Simulation summary

Within r2SCAN meta-GGA, an O atom (bonded to 4 Zn at 1.92 to 2.07 Å) in non-crystalline In-Zn oxide of metal composition In:Zn = 1:2 (sample 5, generated by quenching, no defect introduced) (remark: such values missed their lab check; a learned potential made the glass) is found to have a ¹⁷O quadrupole coupling constant (C_Q) of -1.48 MHz and a η (EFG) of 0.74.
A B dopant on a C site paired with a Ga dopant on a Si site (BC–GaSi) in 4H-carborundum (4H polytype, charge 0, on the C site with 4 Si at 1.89 Å and the Si site with 4 C at 1.89 to 1.90 Å, atom: Ga with 3 C at 1.96 Å and 1 B at 2.30 Å, part of the defect) was studied in PBEsol ΔSCF on r2SCAN geometries (remark: such values missed their lab check, which had only other elements), where its Ga 2p XPS chemical shift vs. Ga on the Si site (q = -1) equals 0.93 eV.
Within r2SCAN+rVV10//rev-vdW-DF2, bond scission in SiClCH3* yielding SiCH3* + Cl* on Si-terminated HfSi(210) (axes chosen so that b < c < a) (remark: the same calculation in rev-vdW-DF2 missed its lab check; the saddle has no imaginary mode on a rigid slab; the top lies below the separated reactants or products) is found to have an activation energy from the adsorbed reactant of 0.07 eV.
A C atom (bonded to 3 H and C) of adsorbed Pt(MeCp)Me3 (with a ligand detached from its metal) on bare AlN(10-10) (coverage 1.08 per nm²) was studied in HSE06 ΔSCF on r2SCAN+rVV10 geometries (remark: not checked against measurements; partly dissociated, with a bond stretched by over 18%), where its core-level C 1s binding-energy shift (relative to C bonded to 3 H and C in gaseous Pt(MeCp)Me3) equals -0.70 eV.